With r²SCAN, we obtain for MnAgZn2 (space group #123) a permittivity at 633 nm (ε1) of -10 and a permittivity at 633 nm (ε2) of 11. Calculations on Sr3ZnIn2 (space group Cmmm) with r²SCAN yield a permittivity at 633 nm (ε1) of -7.6 and a permittivity at 633 nm (ε2) of 12. Calculations on ordered Ni3Sn0.5Ge0.5 (space group #187) with r²SCAN yield a permittivity at 633 nm (ε1) of -5.8 and a permittivity at 633 nm (ε2) of 19. Calculations on Ba3Pt2Zn4 (space group C2/m) with r²SCAN yield a permittivity at 633 nm (ε1) of -6.3 and a permittivity at 633 nm (ε2) of 12. With r²SCAN, we obtain for Y6C2Te3S (space group C2/m) a permittivity at 633 nm (ε1) of 13 and a permittivity at 633 nm (ε2) of 6.1. With r²SCAN, we obtain for Pd8BiP2 (space group #12) a permittivity at 633 nm (ε1) of -2.5 and a permittivity at 633 nm (ε2) of 16. Calculations on TaVWMo (space group F-43m) with r²SCAN yield a permittivity at 633 nm (ε1) of 2.4 and a permittivity at 633 nm (ε2) of 22. With r²SCAN, we obtain for ordered LaPtSb0.5P0.5 (space group #156) a permittivity at 633 nm (ε1) of 6.6 and a permittivity at 633 nm (ε2) of 13. Calculations on Ag2Zn7Ga2 (space group #12) with r²SCAN yield a permittivity at 633 nm (ε1) of -21 and a permittivity at 633 nm (ε2) of 26. Calculations on In5Ga2Bi2 (space group #64) with r2SCAN+rVV10 yield a permittivity at 633 nm (ε1) of -32 and a permittivity at 633 nm (ε2) of 28. Calculations on ZrPt6Cu5 (space group #65) with r²SCAN yield a permittivity at 633 nm (ε1) of -2.8 and a permittivity at 633 nm (ε2) of 20. With r²SCAN, we obtain for ordered Sr0.5Ca0.5Pd (space group #38) a permittivity at 633 nm (ε1) of -2.4 and a permittivity at 633 nm (ε2) of 12.